Computed values

amorphous InGaZnO4, H atom (of a hydroxyl; nearest O at 0.973 and 2.37 Å; its O has Ga at 2.08 Å (which has 5 O), Zn at 2.11 Å (4 O), In at 2.19 Å (5 O)) at an O vacancy holding two H (charge +2; as one H on metal and a hydroxyl; the missing O was bonded to 2 In and 1 Ga; nearest metals Ga at 1.8 Å, In at 2.1 Å, In at 3.0 Å, Ga at 3.7 Å and Ga at 3.7 Å) by HSE06 on r2SCAN geometries (remark: such values missed their lab check, which had only other elements; a learned potential made the glass) => ²H quadrupole coupling C_Q (eQV_zz/h) 0.279 MHz, ηQ 0.06
clean (110) surface of tungsten, bis(cyclopentadienyl)dimethylhafnium adsorbed on a full inhibitor layer of butylphosphonic acid (bound by BuPO3H2 → PC4H10O3* + ½ H2; 5.4 per nm²), less one molecule per cell,, 1.48 nm² of surface per supercell by r2SCAN+rVV10 (remark: not checked against measurements; its electronic state is in doubt; the reference layer relaxed to a lower form) => molecular ΔE_ads (negative for binding) -0.54 eV
gas-phase ion-pair formation e⁻ + BMe(NMe2) → BMe⁺ + NMe2⁻ + e⁻ by ωB97M-V//ωB97X-D3(BJ) (remark: not checked against measurements) => thermochemical threshold at 0 K 12.34 eV
the reaction Ru(C2H5)Cp(CO)2(g) + 16 N2O(g) → Ru(s) + 9 CO2(g) + 5 H2(g) + 16 N2(g) by RPBE//rev-vdW-DF2 (remark: this method missed its lab check, putting depositions too far uphill) => E_elec(products) − E_elec(reactants) -38.02 eV, ΔG at 200 °C with each gas at 1 bar -48.06 eV, ΔG at 300 °C with each gas at 1 bar -49.83 eV, ΔG at 400 °C with each gas at 1 bar -51.63 eV